Computed values

Crystal; Space group; Case; Functional; Remark; Energy of formation [eV per atom]; experiment
cubic perovskite CuLaO3; -; -; DFT-PBEsol; -; -2.11; -
WNb2S2Se4; P3m1; -; MS2; doubtful: it includes the strain energy of another functional's geometry; -0.83; -
ordered In0.5Ga0.5Sb; P3m1; -; DFT-HSE06; -; -0.20; -
1T-Sc2CCl2; P-3m1; -; PET-OMat-S+D3(BJ) (machine-learned potential); -; -1.77; -
ordered Mg0.25Cd0.75Se0.5Te0.5; Cmm2; -; DFT-PBEsol; -; -0.59; -
Ni7Ge4; Imm2; -; DFT-PBEsol; -; -0.35; -
Pd3Pt2Si4; P3m1; -; PET-OMat-S (machine-learned potential); -; -0.40; -
C6H8Br4Hg2N2; P-1; -; rVV10; -; -0.28; -
Rh3Ni5; Cmmm; -; DFT-PBEsol; -; 0.05; -
C4Cl6; C2/m; -; DFT-r2SCAN; doubtful: it includes the strain energy of another functional's geometry; 0.07; -
MgSiO3 post-perovskite; Cmcm; -; WC; doubtful: it includes the strain energy of another functional's geometry; -2.70; MgSiO3 (enstatite, Pbca): formation enthalpy = -1549 kJ/mol (298 K)
FeIr2Al4; I4/mmm; -; SCAN; doubtful: it includes the strain energy of another functional's geometry; -0.78; -
BiAg3Se4; P-43m; -; PET-MAD-S 1.6 (machine-learned potential); -; -0.09; -
W2ZnLa2Pb2O12; R-3; -; DFT-PBEsol; -; -2.37; -
SnNb; Pm-3m; -; r2SCAN+rVV10; doubtful: it includes the strain energy of another functional's geometry; 0.10; -
As5P3; P1; P1 chemical order, 42% hetero-pairs; SOGGA; doubtful: it includes the strain energy of another functional's geometry; 0.09; -